polar o-phase (Pca21) HfO$_{2}$ (010) film with 6 layers of metal ions and vacuum on both sides, c as the polar axis, uptake of 2 H$_{2}$O per surface in a 26 Å² cell | r2SCAN+rVV10 (remark: not checked against measurements) | cation layer 1–2 spacing (surface layer = 1, avg. of both sides) 2.299 Å | cation layer 2–3 spacing (surface layer = 1, avg. of both sides) 2.686 Å | cation layer 3–4 spacing (surface layer = 1, avg. of both sides) 2.322 Å